r2SCAN+rVV10 predicts that CsI2 in I4/mmm has a magnetic moment of 0.00 μB/atom.

HSE06+D3 predicts that PbFCl-type bismuth oxide bromide has a magnetic moment of 0.00 μB/atom.

HSE06 hybrid DFT gives tetragonal strontium molybdate a magnetic moment of 0.00 μB/atom.

r2SCAN+rVV10 gives Na24Er7GaBr48 in P-1 (remark: 4f moments left out) a magnetic moment of 0.00 μB/atom.

r2SCANh predicts that Mg8Ge7SiAs12P4 in P1 has a magnetic moment of 0.00 μB/atom.

r2SCAN meta-GGA gives half-Heusler TiPtSn in F-43m a magnetic moment of 0.00 μB/atom.

HSE06+D3 gives Er2SiI2 in R-3m (remark: 4f moments left out) a magnetic moment of 0.00 μB/atom.

r2SCAN meta-GGA gives TlSmF4 in Pnma (remark: 4f moments left out) a magnetic moment of 0.00 μB/atom.